formula, symmetry, theory, remark, mixing enthalpy with respect to Pm-3m Sn3CdS4 and Pm-3m Pb3CdS4 [meV atom⁻¹]
Sn2PbCdS4, P4/mmm, BLYP, doubtful: the cell and its end members may not have kept one structure, 1.851